{"formula": "Ir3Mn", "sg": "No. 139", "case": "neutral missing Mn atom (VMn), 32-site supercell", "xc": "PBEsol", "electronic DOS in a window of about ±0.4 eV centered on the Fermi energy [states/eV per atom]": 0.909, "spin polarization near the Fermi level [%]": 1.87, "total magnetic moment per cell [μB]": 2.813, "largest single-site spin moment (m_max) [μB]": 2.519}
{"formula": "TaNbW2", "sg": "F-43m", "case": "Zr substituting for Nb, 1 in 8", "xc": "MS0", "electronic DOS in a window of about ±0.4 eV centered on the Fermi energy [states/eV per atom]": 0.732}